crystal	symmetry	case	functional	mean distance from P to 4 O neighbours (for the defect's P) [Å]
ZrSiO4	I41/amd	P on Si's site next to Y on Zr's site, charge 0, C2v symmetry	HSE06 at r²SCAN's lattice	1.536